Simulation summary

WS2 (space group R-3m) was studied in r2SCAN+D3(BJ), where its energy of formation equals -0.7 eV/atom. In experiments on WS2 (C7, P63/mmc), the formation enthalpy is -259.4 kJ/mol (298.15 K).
Within DD-r2SCANH, AlInGaScN4 (space group Pm) (m/n superlattice, m = 1, n = 1) (remark: doubtful: the cells may differ in a second way, such as a distortion that only some of them made, so their differences needn't come from the stated change) is found to have a calculated band gap of 3.2 eV.
Within r2SCAN+rVV10, SnPb3Se2Te2 (space group Cm) is found to have an onset of strong absorption (10 per μm) of 1.359 eV, a reflectance at 589 nm of 59.04 %, a refractive index at 589 nm of 5.996, an extinction coefficient at 589 nm of 3.100, a refractive index at 193 nm of 1.094 and an extinction coefficient at 193 nm of 1.537.
Within r²SCAN, Ag2Pd2Rh2ZrHf (space group Pmmm) (m/n superlattice, m = 2, n = 2) is found to have a volume of 16 Å³/atom.